Computed values

Crystal	Symmetry	System	Method	Remark	Result
N-substituted t-phase ZrO2 (space group P42/nmc), 3.12% of anion sites N, 1.56% of O sites vacant for charge compensation	-	clamped to the polar phase's (001) plane at -2% biaxial strain, in its own lowest orientation, Zr32O61N2 cell	r²SCAN	the same calculation in r2SCAN+rVV10 missed its lab check	average low-frequency dielectric constant at constant strain 46.9; out-of-plane static dielectric constant at fixed strain, with the fourfold axis along the film normal 19.4; lowest principal static κ at fixed strain 19.4; middle eigenvalue of the static dielectric tensor at fixed strain 52.5; greatest principal value of the static relative permittivity tensor at zero strain change 68.8
amorphous Ga-Zn oxide (Ga:Zn = 1:2)	-	O atom (neighbours Ga at 1.84 Å (which has 4 O), Zn at 1.94 Å (4 O), Zn at 2.04 Å (4 O); 2.88 Å from the defect) at an O vacancy (charge +1; the missing O was bonded to 1 Ga and 2 Zn; nearest metals Ga at 1.7 Å, Zn at 2.0 Å, Zn at 2.3 Å, Ga at 3.2 Å and Ga at 3.5 Å)	r²SCAN	not checked against measurements; a learned potential made the glass; this form is never the stable one in HSE06	oxygen-17 isotropic hyperfine coupling (HFC) -66.4 MHz; smallest-magnitude principal value of the ¹⁷O hyperfine tensor -57.4 MHz; intermediate-magnitude principal component of the oxygen-17 hyperfine interaction -57.6 MHz; ¹⁷O hyperfine principal value (largest in magnitude) -84.2 MHz
zinc-blende gallium antimonide	-	ruthenium in an interstitial position	r2SCAN+rVV10 with HSE06 band edges	a lower state may be missing; the guest may have taken a host atom's site	highest stable charge state 1 e
amorphous In-Zn mixed oxide with a molar In-to-Zn ratio of 1:2	-	O atom (bonded to 1 In and 2 Zn at 1.90 to 2.03 Å), defect-free, quenched sample 2	r²SCAN	such values missed their lab check; a learned potential made the glass	¹⁷O QCC (C_Q) 4.17 MHz; asymmetry parameter η of the electric field gradient tensor 0.78
Ta	Im-3m	Mn migration by the interstitial mechanism	PBEsol on r2SCAN geometries	the same calculation in r2SCAN missed its lab check; a lower path may be missing	highest transition-state energy, with the substitutional dopant as the zero of energy 3.28 eV
single silicon vacancy near the boundary between SiO2 and (001) Si0.75Ge0.25 epitaxially strained to Si	-	8.9 Å into the Si0.75Ge0.25 from interface 2, at a site bonded to 1 Ge + 3 Si	HSE	one site in one model; a nearby site is lower; a lower state of another sort isn't counted; not converged with the cell's size; this method missed its lab check; includes rebonding	vertical charge transition level above the Si0.75Ge0.25 VBM (charge -1 → -2) 0.91 eV; E_relax after vertical transition (-1 → -2) 0.31 eV; vertical charge transition level above the Si0.75Ge0.25 VBM (charge -2 → -1) 0.44 eV; E_relax after vertical transition (-2 → -1) 0.15 eV; mass-weighted displacement ΔQ between charge states -1 and -2 3.7 amu^½ Å
gas-phase dissociative ionization e⁻ + HiPr-amd → iPr-amd⁺ (rearranged) + H + 2 e⁻	-	parent molecule: N,N'-diisopropylacetamidine	ωB97M-V//ωB97X-D3(BJ)	-	thermochemical threshold E_th(0 K) 9.58 eV
monoclinic hafnia	P2_1/c, No. 14	-	HSE	-	on-site IFC of Hf (softest axis) 24.0 eV/Å²; intermediate principal on-site spring constant k_mid of hafnium 25.2 eV/Å²; Hf self-force constant along the stiffest principal axis 25.5 eV/Å²
wurtzite GaN	P63mc	Tc on Ga's site, in its lowest form at each charge	HSE	not checked against measurements	(+2/+1) charge transition level above the VBM at -1.5% hydrostatic volume change 1.472 eV; (+2/+1) charge transition level above the VBM at +1.5% hydrostatic volume change 1.515 eV; (+2/+1) charge transition level above the VBM at -2% biaxial strain in the (001) plane 1.403 eV; (+2/+1) charge transition level above the VBM at +2% biaxial strain in the (001) plane 1.451 eV; (+2/+1) charge transition level above the VBM at -1% strain under uniaxial stress along [100], most favorable defect orientation 1.432 eV; (+2/+1) charge transition level above the VBM at +1% strain under uniaxial stress along [100], most favorable defect orientation 1.465 eV
Zn-O bond-breaking reaction between HF and Zn(OH)(H2O)2-OGa(OH)2(H2O) in water (model cluster for oxides of In, Ga, Zn or Sn, including IGZO and ITO)	-	3 further explicit waters, etchant at 1 mol/L, a path on which the metal first binds the new group	r2SCAN-D4/SMD//B3LYP-D4	this method missed its lab check; the metal has fewer neighbors than in many solids, so may react far more easily than its film; the metal may hold too few waters; ωB97M-V's barriers on metals are below measured ones; forms with a further bridge, which can be much lower, were left out	effective activation Gibbs energy at 25 °C (maximum rise above the lowest preceding minimum, reactants included) 23.9 kJ mol⁻¹; log10 of the pseudo-first-order Eyring rate constant per bond in s⁻¹ at 25 °C and 1 mol/L etchant 8.6
the gas-phase ligand exchange MoI4 + AlCl3 → MoClI3 + AlCl2I	-	-	ωB97M-V//ωB97X-D3(BJ)	not checked against measurements	heat of reaction ΔH at 298 K 17.0 kJ mol⁻¹; ΔG_rxn (100 °C, 1 bar) 7.1 kJ mol⁻¹; ΔG_rxn (200 °C, 1 bar) 4.3 kJ mol⁻¹; ΔG_rxn (300 °C, 1 bar) 1.6 kJ mol⁻¹; ΔG_rxn (400 °C, 1 bar) -1.2 kJ mol⁻¹
amorphous In-Ga oxide (In:Ga = 1:1)	-	O atom (bonded to 3 In and 1 Ga; 3.33 Å from the defect) at an O vacancy holding one H (charge -1; as H on metal; the missing O was bonded to 3 In and 1 Ga; nearest metals Ga at 1.7 Å, In at 1.8 Å, In at 2.5 Å, Ga at 3.6 Å and Ga at 3.7 Å)	r²SCAN	not checked against measurements; a learned potential made the glass; metals trap two of the electrons, and in HSE06 such forms are almost never as stable as charge +1; without the cell's charged background, about 0.2 eV higher per unit of positive charge; with the core hole its sign may differ	initial-state chemical shift of the O 1s binding energy from its mean in the defect-free film 0.59 eV; O 1s binding energy shift in the initial-state approximation, relative to the same atom without the defect 0.11 eV
bare Ru(0001)	-	Ta atom (in Cl4Ta; bonded to 4 Cl, and to 2 Ru of the surface) of the adsorbed product of the step TaCl5 → TaCl4* + Cl*, coverage 0.99 per nm²	r2SCAN ΔSCF on r2SCAN+rVV10 geometries	not checked against measurements; the product may have lower forms; less sure for a transition metal in a compound	Ta 4f7/2 binding energy shift relative to Ta bonded to 5 Cl in gas-phase TaCl5, with the work function of the adsorbate-free surface added -4.63 eV; initial-state Ta 4f7/2 binding energy shift (vs. Ta bound to 5 Cl in gaseous TaCl5, work function of the adsorbate-free surface added) -1.56 eV; Ta 4f7/2 binding-energy shift due to final-state effects, relative to tantalum bonded to 5 chlorine atoms in gaseous TaCl5, after adding the work function of the surface without adsorbates -3.07 eV
gas-phase silylation Mo(CH2CHCH2)Cp(CO)2 + SiH4 → Mo(CH2CHCH2)(SiH3)(CO)2 + CpH	-	-	ωB97X-V	-	r(Mo–Si) for the bond formed in the first product 2.37 Å; Mayer bond order of the new Mo-Si bond in the first product 1.08; Hirshfeld atomic charge of molybdenum in product 1 0.33 e
wurtzite Al0.67Sc0.33N containing 16.7 at.% boron relative to total cations	-	(0001) film at 0% biaxial strain, one quasi-random Al24Sc16B8N48 cell	r²SCAN	not checked against measurements	longitudinal acoustic velocity along c (open circuit) 8.53 km/s
the reaction AlH2(N(CH3)3)* → AlH2* + N(CH3)3* on Cu(111)	-	-	RPBE//rev-vdW-DF2	-	energy barrier for the surface reaction from the adsorbed initial state 0.69 eV